With r²SCAN+SOC, we obtain for Sc substituting for Y in Y2Co3Ge [R-3m] (1 in 8) a DOS within ~0.4 eV of EF of 1.032 states/eV per atom. With r²SCAN+SOC, we obtain for Ti3VGe4Si4 [C2] a DOS within ~0.4 eV of EF of 0.324 states/eV per atom. With HISS, we obtain for a substitutional O impurity at the F site in a sheet of titanium monofluoride (1 in 18) a DOS within ~0.4 eV of EF of 0.075 states/eV per atom. Calculations on a neutral Te vacancy in Pt₃TeS₃Se₂ [P3m1] (36-atom cell) with rVV10 yield a DOS within ~0.4 eV of EF of 0.282 states/eV per atom. Calculations on Ti₂ZrN [Cmmm] with PBEsol yield a DOS within ~0.4 eV of EF of 0.599 states/eV per atom. Calculations on a substitutional Hf impurity at the Y site in ScY₂Te₂ [P4/mbm] (1 in 12) with r²SCAN yield a DOS within ~0.4 eV of EF of 0.841 states/eV per atom. Calculations on a neutral S vacancy (site 4 of 4) in MoW₂ZrS₈ [Cm] (24-atom cell) with HSE06+D3(BJ) (remark: doubtful: the average over energy may be far from the value at the Fermi level itself, and can even change the other way) yield a DOS within ~0.4 eV of EF of 0.160 states/eV per atom. Calculations on Ag10In3SnSb2 [Pm] with vdW-DF-cx yield a DOS within ~0.4 eV of EF of 0.325 states/eV per atom. With r²SCAN, we obtain for ZnTi₃N [P6₃/mmc] a DOS within ~0.4 eV of EF of 0.448 states/eV per atom. With PBEsol, we obtain for a substitutional Zr impurity at the Mn site in GaMnGe [P4/nmm] (25% Zr) a DOS within ~0.4 eV of EF of 0.472 states/eV per atom, a spin polarization near the Fermi level of 21.74 %, a total magnetization of the cell of 6.617 μB and a maximum site-projected spin moment of 2.404 μB. With HSE06, we obtain for a substitutional Al impurity at the Pb site in lead dioxide [Pnma] (1 in 8) a DOS within ~0.4 eV of EF of 0.420 states/eV per atom. With HSE06, we obtain for Al substituting for Zn (site 1 of 2) in Mg8LaZn4 [I4/mmm] (1 in 16) (remark: doubtful) a DOS within ~0.4 eV of EF of 0.260 states/eV per atom. With r²SCAN+D4+SOC, we obtain for a neutral La vacancy in Ca2LaN2 [R-3m] (35-atom cell) (remark: doubtful: the average over energy may be far from the value at the Fermi level itself, and can even change the other way) a DOS within ~0.4 eV of EF of 0.211 states/eV per atom. With AM05, we obtain for neutral Sn on the Cu site (site 1 of 6) in Sn₄Cu₁₁Ni [Pmm2] (32-atom cell) a DOS within ~0.4 eV of EF of 0.282 states/eV per atom. With HSE06, we obtain for a substitutional Hg impurity at the Ag site in silver arsenate [P-43n] (16.7% Hg) a DOS within ~0.4 eV of EF of 0.104 states/eV per atom. With PBEsol, we obtain for Cu₃Rh [I4/mmm] a DOS within ~0.4 eV of EF of 0.874 states/eV per atom. Calculations on a substitutional Si impurity at the In site in InLa₃Ge [Fmmm] (1 in 6) with HISS yield a DOS within ~0.4 eV of EF of 0.608 states/eV per atom. Calculations on a substitutional In impurity at the Ag site in SnAg₂Au [P4/mmm] (1 in 16) with r²SCAN-L yield a DOS within ~0.4 eV of EF of 0.312 states/eV per atom. Calculations on a substitutional Zr impurity at the Ir site in D019 Ir₃Mo (8.33% Zr) with HSE06 yield a DOS within ~0.4 eV of EF of 0.514 states/eV per atom. Calculations on K substituting for Cs in tetragonal CsO2 [I4/mmm] (1 in 8) with r²SCAN yield a DOS within ~0.4 eV of EF of 1.458 states/eV per atom. With r²SCAN, we obtain for a substitutional Ga impurity at the Al site in Heusler AlPd₂Sc [Fm-3m] (1 in 8) a DOS within ~0.4 eV of EF of 0.479 states/eV per atom. Calculations on a substitutional Re impurity at the Mo site in MoHfSb [I4/mmm] (25% Re) with PBEsol yield a DOS within ~0.4 eV of EF of 0.466 states/eV per atom. Calculations on AlCuSrN [P4/nmm] with r²SCAN+D3(BJ)-ATM+SOC yield a DOS within ~0.4 eV of EF of 0.255 states/eV per atom. With PBEsol, we obtain for a substitutional Pb impurity at the Ca site in CuCaBN [P4/nmm] (1 in 8) a DOS within ~0.4 eV of EF of 0.263 states/eV per atom.